{"formula": "tetragonal copper cadmium germanium selenide", "xc": "GGA-PBEsol", "V/N [A^3/atom]": 23}
{"formula": "CrFe5Cu2", "sg": "I4/mmm", "xc": "rVV10", "remark": "doubtful", "V/N [A^3/atom]": 12}